First-principles data

HSE06 hybrid DFT predicts that orthorhombic Ca2NF (space group Pmmn) has a formation energy of -2.05 eV atom⁻¹.